First-principles data

r2SCAN+rVV10 run on w-Al0.67Sc0.33N(0001) capacitor (Al(111) electrodes, shorted, V = 0), 8 cation planes thick, ordered alloy with zigzag chains of the rarer cation, fcc Al strained to fit the film, abrupt single-domain model, polarized from bottom to top, with one N vacancy in the layer of cation plane 5 from the bottom, one per 55 Å², neutral cell, planes counted from the interface that the polarization points away from (remark: not checked against measurements; an electrode reconstructed) finished: DOS at the Fermi level in cation layer 1 = 0.046 per eV per cation, DOS at the Fermi level in cation layer 2 = 0.0061 per eV per cation, DOS at the Fermi level in cation layer 3 = 0.0026 per eV per cation, DOS at the Fermi level in cation layer 4 = 0.0038 per eV per cation, DOS at the Fermi level in cation layer 5 = 0.020 per eV per cation, DOS at the Fermi level in cation layer 6 = 0.0017 per eV per cation
r2SCAN+rVV10 run on ferroelectric orthorhombic (Pca2_1) Hf0.5Zr0.5O2(111) sandwiched between short-circuited Pt(111) electrodes, 6 cation planes thick, ordered alloy, fcc Pt strained to fit the film, abrupt single-domain model, polarization counted from cubic fluorite, with 1/2 H added for each outermost cation at its top interface, polarized away from the top interface, planes counted from the interface that the polarization points away from (remark: not checked against measurements) finished: DOS at the Fermi level in cation layer 1 = 0.024 per eV per cation, DOS at the Fermi level in cation layer 2 = 0.0014 per eV per cation, DOS at the Fermi level in cation layer 3 = 8.6e-05 per eV per cation, DOS at the Fermi level in cation layer 4 = 0.00017 per eV per cation, DOS at the Fermi level in cation layer 5 = 0.0028 per eV per cation, DOS at the Fermi level in cation layer 6 = 0.039 per eV per cation
r2SCAN+rVV10 run on ferroelectric orthorhombic (Pca2_1) Hf0.5Zr0.5O2(111) sandwiched between short-circuited Rh(111) electrodes, 6 cation planes thick, ordered alloy, fcc Rh strained to fit the film, abrupt single-domain model, polarization counted from cubic fluorite, with 1/2 F added for each outermost cation at its top interface, polarized away from the top interface, planes counted from the interface that the polarization points away from (remark: not checked against measurements) finished: DOS at the Fermi level in cation layer 1 = 0.026 per eV per cation, DOS at the Fermi level in cation layer 2 = 0.0011 per eV per cation, DOS at the Fermi level in cation layer 3 = 8e-05 per eV per cation, DOS at the Fermi level in cation layer 4 = 0.00023 per eV per cation, DOS at the Fermi level in cation layer 5 = 0.0041 per eV per cation, DOS at the Fermi level in cation layer 6 = 0.075 per eV per cation